Computed values

Crystal & Symmetry & System & Functional & Shear modulus G [GPa] & Modulus of elasticity [GPa] & measured \\
\hline
NdOs₄B₄ & P4₂/n & - & DFT-PBE & 105 & 278 & - \\
magnesium metaborate (MgB₂O₄) & C2/c & - & DFT-r2SCAN & 102 & 253 & - \\
Mo4CuB3 & I4/mcm & no spin & DFT-r2SCAN & 123 & 325 & - \\
D88 Zr₅Si₃ & - & - & DFT-PBE & 82 & 203 & Young's modulus 220 GPa \\